DFT results

r2SCAN gives Ta4RhC2 (space group Cmcm) a volume of 13.8 Å³ per atom.
r2SCAN+U+rVV10 predicts that In2VBr6 (space group R3) has a distance to the next valence band of its spin of 0.01 eV.
r2SCAN+U+rVV10 gives MnIn2Cl4 (space group Pbam) a quadrupole coupling size (In) of 53.0 MHz and a highest NQR line (In) of 8.24 MHz.
r2SCAN+rVV10 gives Cs2GaSb2 (space group Pnma) a mean electron mass of 0.58 electron masses.
r2SCAN gives Zr5Fe4Ag (space group P4/mmm) a resistivity times mean free path along worst axis of 46.6 ×10⁻¹⁶ Ω m².
r2SCAN gives CrSnS2 (space group R-3m) an energy of formation of -0.74 eV per atom.
r2SCAN predicts that CuScOS (space group P4/nmm) has a volume of 13.6 Å³ per atom.
r2SCAN shifted to the HSE06 gap + SOC predicts that Cs2Bi2ZnS5 (space group Pnma) has a refractive index at 589 nm (along a) of 2.76, a refractive index at 589 nm (along b) of 3.19 and a refractive index at 589 nm (along c) of 3.22.
r2SCAN+rVV10 predicts that Rb2AuSb (space group Cmcm) has an energy of formation of -0.58 eV per atom.
r2SCAN predicts that Ti2TaNb3 (space group P-1) has an elastic constant (C44) of 43.8 GPa, an elastic constant (C55) of 38.9 GPa, an elastic constant (C66) of 35.2 GPa, an elastic constant (C14) of -0.3 GPa, an elastic constant (C15) of -2.8 GPa and an elastic constant (C16) of -7.1 GPa.
r2SCAN gives NbW2MoB4 (space group Amm2) a shear modulus of 210 GPa, a Young's modulus of 519 GPa, a Poisson ratio of 0.24, a density of 11.8 g/cm³, a hydrostatic bulk modulus of 328 GPa and a universal anisotropy index of 0.14.
r2SCAN predicts that Y5PS4 (space group I4/m) has a plasma frequency of 5.62 eV, a rms Fermi velocity of 7.80 ×10⁵ m/s, a resistivity times mean free path of 13.0 ×10⁻¹⁶ Ω m², a lowest plasma frequency of 5.44 eV, a highest plasma frequency of 5.98 eV and a resistivity times mean free path along best axis of 11.9 ×10⁻¹⁶ Ω m².